Simulation summary

With MS-PBEl, we obtain for tetragonal NbS (I4₁md, tetragonal) a ΔE_f of -0.9 eV per atom.
With TM, we obtain for cubic LuNbCo₄ (F4̄3m, cubic) a ΔE_f of -0.1 eV per atom.
With WC, we obtain for HfTaF6 (Fm-3m) (remark: doubtful: a missing or small moment may come from starting with too little spin, or none) a ΔE_f of -3.0 eV per atom.
With r2SCAN, we obtain for orthorhombic Zr₃Ga₃Al₂ (Pmmm, orthorhombic) a ΔE_f of -0.6 eV per atom.
With HSE06, we obtain for CoPt3Cu4 (C2/m) (remark: doubtful: it includes the strain energy of another functional's geometry) a ΔE_f of -0.2 eV per atom.
Calculations on sulvanite-type Cu₃TaS₄ with revTPSS yield a ΔE_f of -0.5 eV per atom.
With RPA@r2SCAN, we obtain for MgIn2SiO6 (R-3) a ΔE_f of -2.4 eV per atom.
Calculations on rhombohedral Mg₃Pb₄S₃Se₄ (R3m, rhombohedral) with LDA (remark: doubtful: it includes the strain energy of another functional's geometry) yield a ΔE_f of -0.9 eV per atom.
With r2SCAN+rVV10, we obtain for rhombohedral Au₂CuSn₄ (R3̄m, rhombohedral) a ΔE_f of -0.1 eV per atom.
With r2SCAN, we obtain for tetragonal Cu₅PtNi₂ (I4/mmm, tetragonal) a ΔE_f of 0.0 eV per atom.
Calculations on tetragonal Pt₅Ni₃ (P4/mmm, tetragonal) (in the ferromagnetic phase) with PBEsol yield a ΔE_f of -0.1 eV per atom.
With RPA@r2SCAN, we obtain for tetragonal PtNiAl₂ (I4̄m2, tetragonal) a ΔE_f of -0.8 eV per atom.